r2SCAN predicts that the (10-10) surface plane of ζ′-GaAg2 (Ag termination above Ga, Ag and GaAg2) has an isotropic part of the surface stress tensor (positive for tension) of 1.8 N/m.
HSE06 predicts that the Mg-Sr pair (Mg_Hf–Sr_Hf) in monoclinic ZrHfO4 (Pc, no. 7) (chemically ordered alloy) (remark: the host may rearrange around Mg_Hf–Sr_Hf(+2); the host may rearrange around Mg_Hf(+1); a lower state of Mg_Hf(+1) may be missing; the host may rearrange around Sr_Hf(+1)) has a pairing energy (positive means attraction) for (Mg_Hf–Sr_Hf)[2+] formed from Mg_Hf[+] + Sr_Hf[+] of 1.13 eV.
HSE06 gives Ca on Ge's site in CaGeO3 (I41/a) (site 4b at 0 0.25 0.62) (remark: further charges may be stable) a (2-/-) defect level above the top of the valence band of 1.22 eV and a (2-/-) defect level below the bottom of the conduction band of 3.35 eV.
r²SCAN with HSE06 band edges gives Li on Zn's site in Zn4P6ON12 (I-43m) a (-/0) defect level above the top of the valence band of 0.89 eV and a (-/0) defect level below the bottom of the conduction band of 3.75 eV.